{"compound": "WAl₅", "space_group": "P6₃22, hexagonal", "system": "W-site Sb, 1/8 substitution", "method": "r²SCAN+SOC", "substitution energy [eV]": 4.22}